Calculated properties

scalar-relativistic PBE0 predicts that an isolated pair of neutral O and Ni atoms (lowest electronic state found, classical scattering by the repulsive part of the potential, by centre-of-mass energy) (remark: not checked against measurements) has a σMT(E = 100 eV) of 2.04 Å², a σMT(E = 300 eV) of 1.18 Å², a σMT(E = 1000 eV) of 0.594 Å² and a σMT(E = 3000 eV) of 0.264 Å².
scalar-relativistic CCSD(T) predicts that the isolated neutral O–Sr diatomic system (lowest electronic state found, classical scattering by the repulsive part of the potential, by centre-of-mass energy) (remark: not checked against measurements) has a σMT(E = 100 eV) of 2.63 Å², a σMT(E = 300 eV) of 1.60 Å², a σMT(E = 1000 eV) of 0.770 Å² and a σMT(E = 3000 eV) of 0.342 Å².